Computed values

formula	space group	case	theory	work function [eV]
Ba$_{4}$Rh$_{2}$AuZn(11-20) surface	P-6m2	film thickness 4.5 Å	HSE06	2.5
LaAuIn	-	(001)-oriented film, slab thickness of about 12 Å, indexed in the ordered cell, La atoms nearest the surface replaced with Ca	HSE06	3.0
La$_{2}$Sc$_{2}$Sb$_{2}$P(100) surface	I4/mmm	film thickness 4.8 Å	HSE06	2.9
Mg$_{3}$In$_{2}$Ga	-	(010)-oriented film, film thickness ca. 14 Å, Miller indices {110} referred to the underlying tetragonal lattice	TM	3.9